{"formula": "dimerized Si0.5Ge0.5(100)-(2×1) with all dimer atoms singly capped by chlorine", "case": "etch step (*Ge)2SiCl2 + HCl(g) → (*Ge)SiCl3 + *GeH (HCl breaking the Si-Ge back bond; once the site has reacted with 1 HCl), central Si with r(Si–Cl) = 2.05, 2.07 Å and r(Si–Ge) = 2.40, 2.41 Å before reaction, scissile bond 2.41 Å, A_cell = 1.22 nm²", "xc": "r2SCAN+rVV10", "remark": "this method missed its lab check on barriers; includes the strain of a crowded layer; one random arrangement of the alloy; other bonds change too", "backward activation energy E_a,b [eV]": 0.91}
{"formula": "Si2Cl6(ads) → 2 SiCl3(ads) on CoSi(100) with Co/Si termination", "xc": "harmonic transition-state theory on rev-vdW-DF2", "remark": "this method missed its lab check on barriers", "log10 k_f(200 °C) in s⁻¹": 10.8, "log10 k_f(300 °C) in s⁻¹": 11.2, "log10 k_f(400 °C) in s⁻¹": 11.5, "log10 of the backward rate constant in site⁻¹ s⁻¹ at 300 °C and unit coverages": 0.1, "log₁₀ of the surface reaction probability per collision from the gas phase at 300 °C": 0.0}